Simulation summary

| Formula | Space group | Theory | Result |
|---|---|---|---|
| C<sub>14</sub>H<sub>10</sub>Au<sub>2</sub>CuN<sub>6</sub> | P2<sub>1</sub>/c | r²SCAN+rVV10 | m<sub>h</sub>* (17° from a) 32 m_0 |
| SrVO3 | P21/m | r²SCAN+U | m<sub>h</sub>* along b 0.56 m_0; hole effective mass at 8 degrees from the direction perpendicular to the bc plane 6.4 m_0; hole effective mass m<sub>h</sub>* at 8° from [001] 30 m_0 |
| YAcBi<sub>2</sub>O<sub>6</sub> | R3 | r2SCAN | m* of holes parallel to the (001) plane 2.0 m_0; hole effective mass along [001] 38 m_0 |
| IrSbAs | P2<sub>1</sub>/c | r2SCAN | hole effective mass m<sub>h</sub>* at 7° from [001] 0.23 m_0; m<sub>h</sub>* along b 0.41 m_0; hole effective mass at 7 degrees from the direction perpendicular to the bc plane 1.1 m_0 |
| Rb<sub>3</sub>Tm<sub>2</sub>BiTe<sub>6</sub> | C2/m | r²SCAN+rVV10 | m<sub>h</sub>* along b 1.2 m_0; m<sub>h</sub>* (3° from a) 1.2 m_0; hole effective mass at 3° from the normal to the ab plane 6.1 m_0 |
| C<sub>7</sub>H<sub>4</sub>CdN<sub>4</sub>O<sub>3</sub> | P2<sub>1</sub>/c | r²SCAN+rVV10 | hole eff. mass (11° from [101]) 24 m_0; m<sub>h</sub>* along b 25 m_0 |
| Rb2CeS2Cl2 | I4/mmm | r²SCAN+rVV10 | m* of holes parallel to the (001) plane 0.47 m_0 |
| Na<sub>2</sub>CaP<sub>4</sub>O<sub>12</sub> | P4/nbm | r2SCAN | m* of holes parallel to the (001) plane 2.3 m_0; hole effective mass along [001] 1.7 m_0 |
| KNd<sub>3</sub>Te<sub>8</sub> | P2<sub>1</sub>/c | r²SCAN+rVV10 | hole effective mass along [001] 0.15 m_0; m<sub>h</sub>* along b 0.32 m_0; hole effective mass along a* 13 m_0 |
| C10H5BrCl2N2 | P21 | r²SCAN+rVV10 | m<sub>h</sub>* along b 1.9 m_0; hole effective mass along [100] 6.2 m_0 |
| Na<sub>3</sub>Y<sub>2</sub>MoO<sub>6</sub> | C2/m | r²SCAN+U | m<sub>h</sub>* along b 7.2 m_0; hole effective mass along [100] 7.5 m_0 |
| Na2MnSi2O6 | Pnnm | r²SCAN+U | hole effective mass along [100] 10 m_0; hole effective mass along [001] 14 m_0 |